crystal  case  functional  remark  result
clean surface of InGaZnO4 in the amorphous phase  surface Ga atom (bonded to 4 O, and to N of the adsorbate; 2.0 Å below the adsorbate-free surface's top heavy atom) beside intact adsorbed Hf(NMe2)4, surface concentration Γ = 0.86 nm⁻²  PBEsol ΔSCF on r2SCAN+rVV10 geometries  its lab check passed, but had no case like this; one small patch, and a learned potential made the glass; partly dissociated, with a bond stretched by over 18%; its calibration, in a metal, may not carry over  Ga 2p3/2 binding energy (referenced to the vacuum level of the adsorbate-free surface, calibrated to one measured line) 1122.80 eV
OH-terminated SiO2(101) (α-cristobalite, single silanols, 4.9 OH nm⁻²)  etch step (*O)Si(OH)3 + HCOOH(g) → *OH + Si(OCHO)(OH)3(g) (HCOOH breaking the last Si-O back bond; once the site has reacted with 2 H2O), A_cell = 1.63 nm²  r2SCAN+rVV10  this method missed its lab check on barriers  reaction barrier measured from the adsorbed initial state 1.73 eV; saddle-point energy relative to the separated-reactant asymptote 0.85 eV; backward barrier from the surface-bound products 1.20 eV; maximum energy increase from any state to any later state along the reaction path, counting desorption 1.77 eV
adsorbate-free Si(001)-(2×1) strained biaxially by +1.5% in the surface plane  reaction SiH2Cl2(g) → SiHCl2* + H* (dissociative adsorption) at the two atoms of one dimer (bare Si and bare Si), in-plane supercell area 2.44 nm²  RPBE//r2SCAN+rVV10  r2SCAN+rVV10 missed its lab check on barriers  activation energy with respect to the adsorbed reactant 0.20 eV; ΔETS with reactants at infinite separation as reference 0.31 eV; barrier for the reverse reaction 2.00 eV; overall reaction barrier, maximum energy rise from any state to a subsequent state 0.31 eV
Ru(C6H6)(chd) adsorbed on Ru(0001) precovered with 7.5 NH per nm²  1.59 nm² cell, chd: 1,3-cyclohexadiene  rev-vdW-DF2  this method missed its lab check on clean surfaces; it binds differently on the clean surface  ΔE_ads relative to the clean surface (positive = weaker adsorption) 0.92 eV
amorphous HfO2 with 6.7 OH per nm²  reaction O-H* + HfCp(NMe2)3 → O-Hf(C5H5)(NMe2)2* + HNMe2 (HfCp(NMe2)3 = (cyclopentadienyl)tris(dimethylamido)hafnium) at a full inhibitor layer of ethanol (bound by EtOH + OH* → C2H5O* + H2O; 5.9 per nm²), 1.19 nm² cell, gas at 10 Pa  transition-state theory on ωB97M-V//r2SCAN+rVV10  not checked against measurements; a surface atom is drawn up, over an unknown barrier; an unconfirmed saddle; one patch of a glass that a learned potential made; with estimated vibrations  lg(r_net / s⁻¹) per site, competing pathways excluded, T = 150 °C -26.3; lg(r_net / s⁻¹) per site, competing pathways excluded, T = 250 °C -22.7; lg(r_net / s⁻¹) per site, competing pathways excluded, T = 350 °C -20.2
beta-silicon nitride  carbon-germanium pair (CSi–GeSi), charge 0, Cs symmetry, local vibrational mode: the highest of 4, mostly of atoms other than the defect's C, in a phonon gap  HSE06 at r2SCAN's lattice  its lab check passed, but had no case like this  vibrational frequency in the harmonic approximation 823 1/cm